Calculated properties

Formula & Space group & System & Method & Remark & Typical d$_{NN}$(F–F) [angstrom] & Typical distance d(F–Si) to the closest Si atom [angstrom] & Typical distance d(F–Ti) to the closest Ti atom [angstrom] & Typical d$_{NN}$(Si–Si) [angstrom] & Typical distance d(Si–Ti) to the closest Ti atom [angstrom] & Typical d$_{NN}$(Ti–Ti) [angstrom] \\
\hline
TiSi & Pnma & randomly placed F atoms on Si sites, 6.2 per 100 lattice sites, or 12% of the Si sites & GGA-PBEsol & many defects may have changed form on relaxing & 3.22 & 2.89 & 1.98 & 2.38 & 2.53 & 3.12 \\